Computed values

formula & case & method & atoms-in-molecules (AIM) Bader charge of La [e] & total Bader charge on the ligands [e] & outward atomic displacement of La [Å] & length of the shortest bond between La and a surface atom [Å] & N$_{b}$(La–surface), remaining \\
\hline
LaF$_{3}$(0001) facet & top La atom (originally bonded to 9 F) carrying 2 OiPr (the surface has 2 F fewer), 1.33 nm^2 surface supercell & r2SCAN+rVV10 & 2.36 & -1.44 & 0.04 & 2.42 & 7 \\